Calculated properties

r2SCAN predicts that wurtzite AlN alloyed with Zn and Mo at 6.25% and 2.08% of the cation sites, respectively (unstressed, disorder represented by a single Al44Zn3MoN48 quasirandom cell) has a longitudinal sound speed along c at open circuit of 10.31 km/s.

ωB97M-V//r2SCAN+rVV10 gives the reaction Sr* + F* + Al(CH3)3(g) → Sr(CH3)* + AlF(CH3)2(g) at a top Sr atom (originally bonded to 7 F) on (111)-oriented SrF2 surface (cell area 1.29 nm²) (remark: not checked against measurements) a reaction energy of the ligand's uptake of 1.02 eV.

r2SCAN+rVV10 gives the band of the antisymmetric deformation of SiH3 bonded to Ge (2 modes per cell) at the reacting site after the step SiH4(g) → SiH3* + H* (at neighbouring atoms of two dimers in one row (bare Ge and bare Ge)) on clean Si(001)-(2×1) surface (simulation cell of 2.4 nm²) (remark: not checked against measurements; this method's intensities are noisy on Si and Ge, and weak ones by twofold or more; the product may have lower forms) an infrared intensity (per cell, field normal to the surface) of 1.0 km/mol.

r2SCAN gives a Ga atom (bonded to 5 O; to 6 O without the defect; 3.89 Å from the defect) at interstitial H (charge -1; as a hydroxyl; nearest metals Ga at 2.4 Å, Ga at 2.4 Å, Ga at 2.5 Å, In at 2.7 Å and In at 2.9 Å) in non-crystalline In–Ga–Zn oxide with [In]:[Ga]:[Zn] = 1:4:1 (remark: such values missed their lab check; a learned potential made the glass; metals trap two of the electrons, and in HSE06 such forms are almost never as stable as charge +1; includes a lasting rearrangement of the glass) a quadrupole coupling C_Q of ⁷¹Ga of -23.2 MHz and a field-gradient asymmetry η of 0.81.

r2SCAN+rVV10 gives a free-standing (011) slab of polar orthorhombic (Pca21) ZrO2 with 12 cation layers (spontaneous polarization along c, positive termination takes up 1 OH⁻ and negative termination 1 H⁺, both per 38 Å²) (remark: not checked against measurements) a mean cation Bader charge in cation layer 7 (counted from the polarization's positive face) of 2.68 e, a mean cation Bader charge in cation layer 8 (counted from the polarization's positive face) of 2.68 e, a mean cation Bader charge in cation layer 9 (counted from the polarization's positive face) of 2.68 e, a mean cation Bader charge in cation layer 10 (counted from the polarization's positive face) of 2.68 e, a mean cation Bader charge in cation layer 11 (counted from the polarization's positive face) of 2.69 e and a mean cation Bader charge in cation layer 12 (counted from the polarization's positive face) of 2.62 e.

HISS predicts that H at an interstitial site in amorphous In-Ga-Zn oxide (In:Ga:Zn = 2:3:1 at. ratio) (174-atom supercell, sample 6, EF at the CBM, referenced to ½H2) (remark: a learned potential made the glass; not checked against measurements) has a formation energy at the most stable site (charge +1) of -0.50 eV and a formation energy at the most stable site (charge -1, counting only the hydride at -1) of -0.21 eV.

r2SCAN+rVV10 predicts that HBr-modified α-Al2O3(0001) (2.9 molecules/nm² adsorbed on the bare surface) (cell area 1.37 nm²) has a number of broken back bonds in the cell of 0.0.

B2GP-PLYP-D3(BJ)//ωB97X-D3(BJ) predicts that the gas-phase dissociation In(MeCp)Me → InMe + MeCp (remark: not checked against measurements) has a bond dissociation energy at 0 K of 1.19 eV.

transition-state theory on r2SCAN+rVV10 gives H2O adsorbed on a full inhibitor layer of aniline (bound by aniline → C6H6N* + ½ H2; 2.0 per nm²) on bare Co(0001) surface (supercell area of 1.47 nm²) (remark: this method missed its lab check on layers' densities and losses; includes a rearrangement of the surface) a Arrhenius activation energy of molecular desorption (250 °C) of 0.70 eV, a log10 of the prefactor of molecular desorption in s⁻¹ (250 °C) of 15.5, a log10 of the rate constant of molecular desorption in s⁻¹ (150 °C) of 7.1, a log10 of the rate constant of molecular desorption in s⁻¹ (250 °C) of 8.7, a log10 of the rate constant of molecular desorption in s⁻¹ (350 °C) of 9.8 and a log10 of the rate constant of molecular desorption in s⁻¹ (450 °C) of 10.5.

r2SCAN on r2SCAN+rVV10 geometries gives a C atom (bonded to H and 2 C, and to 2 Ru of the surface; one of 2 alike) of intact adsorbed CoCp2 on clean RuAl(110) (adsorption density 1.00 nm⁻²) (remark: partly dissociated, with a bond stretched by over 18%; at best metastable, as a reacted form is lower) a Bader charge of C (ground state) of -0.27 e, a Bader charge of C (with the core hole, counting its charge) of -1.11 e and an adsorbate's gain of Bader electrons with the core hole (which overstates the charge transfer) of 0.92.

RPBE//PBE0-D3(BJ) predicts that the gas-phase reaction Al(N(CH3)2)2(dmap) → Al(CH3N(CH3)CH2CH(CH2)O)(N(CH3)2) + HN(CH3)2 (dmap: 1-dimethylamino-2-propoxide) (remark: the same calculation in ωB97M-V missed its lab check on main-group barriers) has an activation enthalpy at 298 K (one step) of 207.5 kJ/mol.

HSE06 on r2SCAN+rVV10 geometries gives a 5-layer stack of GaS in AbbA BccB AbbA BccB AbbA stacking (bottom-up stacking notation, uppercase anions) (remark: not checked against measurements) a mean electrostatic potential at layer 2's atoms minus layer 1's (from the bottom) of 0.3 mV, a mean electrostatic potential at layer 3's atoms minus layer 2's (from the bottom) of 7.5 mV, a mean electrostatic potential at layer 4's atoms minus layer 3's (from the bottom) of -7.5 mV and a mean electrostatic potential at layer 5's atoms minus layer 4's (from the bottom) of -0.3 mV.

transition-state theory on rev-vdW-DF2//r2SCAN+rVV10 predicts that the reaction Ru(chd)(CO)3 → C9H7O3Ru* + H* (by C-H scission; Ru(chd)(CO)3 = tricarbonyl(1,3-cyclohexadiene)ruthenium) at a full inhibitor layer of 3-hexyne (bound by hexyne → C6H9* + ½ H2; 3.2 per nm²) on bare Ru(0001) surface (10 Pa gas pressure, 1.57 nm² cell) (remark: not checked against measurements; an unconfirmed saddle; the inhibitors move aside, over an unknown barrier; with estimated vibrations) has a log10 of the rate constant of the reaction from the adsorbed state in s⁻¹ (250 °C) of -8.5.

r2SCAN+rVV10 predicts that one Kr atom in amorphous SiO2 structure of typical density obtained via bond-switching moves (at the transition state in the bottleneck of one simulation cell, within a ring of 8 Si and 8 O, centered 2.04 Å from the nearest atom of the unperturbed glass, shortest contact Kr···O 2.70 Å) (remark: the glass is a bond-switching model) has a Bader charge of Kr of 0.02 e, a largest displacement of an atom of the glass of 0.70 Å and a strain energy of the glass of 0.93 eV.

r2SCAN+rVV10 gives In-doped zinc-blende Ga0.75Sc0.25N (2.08% of cations replaced) (unstressed, disorder represented by a single Ga35Sc12InN48 quasirandom cell) a mean Bader charge of Ga of 1.63 e, a mean Bader charge of Sc of 1.88 e, a mean Bader charge of In of 1.50 e and a mean Bader charge of N of -1.69 e.

r2SCAN predicts that interstitial H in amorphous In-Zn oxide (In:Zn = 5:1) (174-atom sample no. 3, Fermi level at the conduction band minimum, against ½H2) (remark: a learned potential made the glass; the activation energy is too high, to judge by measurements; corrected for the glass's own relaxation) has a lowest formation energy plus long-range migration barrier (charge +1) of -0.65 eV.

RPBE ΔSCF on r2SCAN+rVV10 geometries gives a C atom (bonded to H and 2 C, and to 2 Mo of the surface) of intact adsorbed MgCp2 on Mo(110)-(2×1) with 0.5 ML of O in threefold hollow sites (adsorption density 0.89 nm⁻²) (remark: its lab check passed, but had no case like this; partly dissociated, with a bond stretched by over 18%) a core-level C 1s binding energy (from the Fermi level, calibrated to one measured line) of 284.12 eV.

r2SCAN on r2SCAN+rVV10 geometries predicts that an O atom (bonded to Ta of the surface; one of 2 alike) of reacted O2 (split into 2 × O (on Ta)) on uncovered, distorted (100) face of TaN in its cubic phase (adsorption density 0.65 nm⁻²) (remark: the thin slab distorts; the surface is metastable, as it has a lower form; other products may be lower) has a Bader charge of O (ground state) of -0.94 e, a Bader charge of O (with the core hole, counting its charge) of -0.62 e and an adsorbate's gain of Bader electrons with the core hole (which overstates the charge transfer) of 0.69.

CCSD(T)//PBE0-D3(BJ) gives the gas-phase reaction GeCl3(Me-amd) → GeCl2(Me-amd) + Cl (Me-amd: N,N'-dimethylacetamidinato) a bond dissociation enthalpy at 298 K of 368.2 kJ/mol.

r2SCAN+rVV10 predicts that Rh_3 on TiN(111):NH, with NH in all sites of the next N layer (most stable of the structures adsorbed flat) (remark: an idealized termination) has a shortest Rh-Rh distance within the cluster of 2.45 Å, a shortest distance to a surface N atom of 1.96 Å, a net Bader charge on the cluster of 0.40 e, a net Hirshfeld spin moment on the cluster of 1.0 μB and an adhesion energy against the free cluster frozen in this shape (positive if bound) of 3.48 eV.

r2SCAN predicts that S bound to the Ir vacancy in IrAl (Pm-3m, no. 221) (S coordination: 8 Al + 1 Ir) (remark: the real crystal is probably full of vacancies, unlike this ideal one) has a shortest S-Al distance of 2.33 Å, a shortest S-Ir distance of 2.41 Å and a distance of S from the nearest ideal Ir site (a vacated one) of 0.69 Å.

LAK on r2SCAN geometries gives an O atom (bonded to 3 Ga at 1.85 to 1.95 Å) in amorphous Ga2O3 (defect-free, quenched sample 4) (remark: such values missed their lab check; a learned potential made the glass) a quadrupole coupling C_Q of ¹⁷O of 4.42 MHz.

rev-vdW-DF2 on r2SCAN+rVV10 geometries predicts that one H2 molecule in a-SiBCN containing 8 at.% H (Si28B24N54C8H10 cell) (lowest-energy site in one cell, centered 2.39 Å from the nearest atom of the pristine glass, shortest H–H contact 2.31 Å) (remark: not checked against measurements; the glass is a bond-switching model; for the intact gas, which may also react with the glass) has a solution energy (from the free gas, negative if bound) of -0.18 eV.

r2SCAN-D4//ωB97X-D3(BJ) predicts that the gas-phase dissociative electron attachment e⁻ + Te(iPr)2 → Te(iPr)⁻ + iPr (remark: not checked against measurements) has a thermochemical threshold energy at 0 K of 0.10 eV.